Ba3NF3 (P21/m) / DFT-r2SCAN / formation energy -2.88 eV per atom
HfMoC2 (R3m), temperature: 1600 / PET-MAD, by classical dynamics at 300 K / linear thermal expansion coefficient at room temperature from molecular dynamics with a universal interatomic potential 5.6 ppm/K
Rb3CuSe2 (R-3c) / r2SCAN+rVV10, for its lowest face / surface formation energy per unit area 0.27 J/m2 / E_vac − E_VBM for this surface 2.70 eV
Zr6CN (P-31c) / DFT-r2SCAN / K0 133 GPa
β-trisilicon tetranitride, start: r²SCAN / GW (G0W0 from r2SCAN) / theoretical E_gap 6.74 eV; vs lab value: Si3N4 (amorphous): band gap 5.0 eV (298 K)
Sc7IrMo12O48 (P1) / DFT-r2SCAN / theoretical E_gap 2.20 eV
HgMnTeO6 (P312) / r2SCAN+U / density 7.17 g/cm^3 / formation energy with respect to competing phases -39 meV per atom
ordered Sr3.5Ca0.5Ti3IrO12 (P2) / DFT-HSE06 / average volume per atom 11.8 Å³ per atom
cubic uranium(III) nitride / DFT-PBEsol / largest local moment 0.89 μ_B / saturation magnetization 0.46 T / absolute value of the spin polarization at EF 65 % / lowest energy among non-FM spin configurations, referenced to FM 32 meV per magnetic atom; vs lab value: ordered moment 0.75 μB (NaCl type, for U, extrapolated to 0 K, neutron diffraction)
ThSi2-type yttrium disilicide / DFT-r2SCAN / magnetization M 0.00 Bohr magnetons per atom
(110)-oriented CsCl-type FeCo surface / DFT-r2SCAN / non-dissociative H2O adsorption energy with the r2SCAN functional -0.46 eV
(111)-oriented Mg6Cu2In surface (Immm) / DFT (LDA) / E_vac − EF 3.99 eV
ZrP2O7 (zirconium(IV) pyrophosphate) (Pa-3) / r2SCAN, harmonic / lowest optical phonon frequency ω_opt(Γ) in r2SCAN (< 0 if imaginary) -48 cm⁻¹ / ω_max(Γ) (r2SCAN, no LO-TO splitting) 1283 cm⁻¹ / lowest wavenumber of the cell-doubling phonons calculated with r2SCAN (negative if imaginary) -83 cm⁻¹ / r2SCAN imaginary soft-mode frequency (most negative value, 0 if none) -83 cm⁻¹ / highest phonon frequency calculated with r2SCAN 1287 cm⁻¹
BaSrMgWO6 (F-43m), (210) surface / DFT-PBEsol / surface formation energy 1.17 J/m2
AlPO4 (aluminium orthophosphate) (P21) / DFT (LDA) / density 2.25 g/cm^3 / formation energy with respect to competing phases 15 meV per atom; vs lab value: AlPO4 (berlinite, P3121): density 2.618 g/cm³ (calculated from X-ray cell)
ordered BaGe2.5Si1.5O9 (P-6) / DFT-r2SCAN / theoretical E_gap 4.15 eV
LaThCo4 (R3m) / DFT-r2SCAN / density 10.21 g/cm^3 / formation energy with respect to competing phases 107 meV per atom / E_coh 4.78 eV per atom / N(EF) 0.52 per eV per atom
Rb2ThSi3O9 (P63/m) / DFT-HSE06 / theoretical E_gap 6.25 eV
(410)-oriented YRh4Ge2 surface (Pnma) / DFT-r2SCAN (remark: on (410), with the saddle 0.47 eV below the gas) / dissociative adsorption barrier of gas-phase H2 (r2SCAN) 0 eV
(110)-oriented BaAu2Zn2 surface (I4/mmm) / r2SCAN+rVV10 / E_vac − EF 3.34 eV
BaCd3Ga (I4mm) / r2SCAN+rVV10 / density 6.91 g/cm^3 / formation energy with respect to competing phases 13 meV per atom / E_coh 2.21 eV per atom / N(EF) 0.48 per eV per atom
Sc2Ta3Ge4 (Pnma) / DFT-r2SCAN / formation energy -0.69 eV per atom
gamma-GaSe (R3m) / vdW-DF3-opt2 / vacuum potential step across an isolated monolayer 0.00 eV
K2FeF5 (C2/m) / r2SCAN+U / theoretical minimum direct energy gap 4.01 eV